Computed values

revTPSS predicts that MnPtBi (#131) has a net magnetization of 1.51 μ_B/atom.

GFN1-xTB (tight binding) predicts that WNb3S7Se (#156) (+1% (0001) biaxial strain, out-of-plane dimension fixed) has an electronic DOS in a window of about ±0.4 eV centered on the Fermi energy of 0.760 states/eV per atom, an E(ε) − E(0) of 1.818 meV/atom and a direction-averaged in-plane stress σip (positive for tension) of 1.519 GPa.

LDA predicts that Ca2TiSnO6 (#123) (remark: doubtful) has a CBM effective mass of 0.63 m_e.

PBE predicts that Na4AuCuP2 (#12) has a lowest optical phonon frequency at Γ (imaginary shown as negative) of 72.38 1/cm.

PBE gives RbOH (#63) ((001) biaxial strain, ε = +2%) (remark: without LO-TO splitting) a top zone-centre optical mode of 3703 1/cm.

r2SCAN predicts that ZnS (#156) ((0001) biaxial strain, ε = -1.2%) has an E(ε) − E(0) of 2.957 meV/atom and a direction-averaged in-plane stress σip (positive for tension) of -1.956 GPa.

r2SCAN gives Na4LiH5 (#139) a bulk modulus B0 of 26 GPa.

PBEsol+SOC gives tetragonal Pt2Si an electronic DOS in a window of about ±0.2 eV centered on the Fermi energy of 0.256 states/eV per atom and an average Fermi velocity of 9.591 10⁵ m/s.

mBJ gives tetragonal perovskite PbTiO3 a calculated direct band gap of 3.637 eV.

PBE gives Mn17Ag3Sn3Sb3 (P31m) a V/N of 15.8 Å³/atom.

WC gives Sc5Ga2N7 (#166) (constrained to the Sc5In2N7 lattice) a calculated direct band gap of 1.353 eV.

r2SCAN predicts that LaPdGa2 (Cmmm) has an electronic DOS in a window of about ±0.2 eV centered on the Fermi energy of 0.534 states/eV per atom.

LDA gives CoAg (#156) ((0001) biaxial strain, ε = -1.5%) an electronic DOS in a window of about ±0.2 eV centered on the Fermi energy of 0.605 states/eV per atom, an average Fermi velocity of 4.609 10⁵ m/s, a near-EF spin polarization of -47.16 % and a largest local spin magnetic moment μ_spin of 1.631 μB.

PBEsol gives monoclinic Li2CO3 (-2.25% (100) biaxial strain, out-of-plane dimension fixed) (remark: doubtful) an orientationally averaged effective hole mass (harmonic average) of 4.996 m_e.

PBE gives BaSrHfPbO6 (#25) a D_calc of 7.721 g/cm³, an avg. NN distance rNN of 2.239 Å, a lattice constant a of 5.965 Å, a lattice constant b of 5.996 Å, a length of lattice vector c of 4.249 Å and a Pb-site bond length averaged over the 5 nearest neighbours of 2.152 Å.

MACE-MPA-0 (machine-learned potential) predicts that WCu (#129) has a formation energy per atom of 0.33 eV per atom.